Simulation summary

Crystal, Space group, Theory, Result
Sc6MgIn intermetallic, P4/mmm, r²SCAN, intensity reflection coefficient at 450 nm 40 %; intensity reflection coefficient at 550 nm 49 %; intensity reflection coefficient at 633 nm 58 %; intensity reflection coefficient at 650 nm 58 %
Nb3VMn2, P4/mmm, r²SCAN, DOS(E_F) 0.56 per eV per atom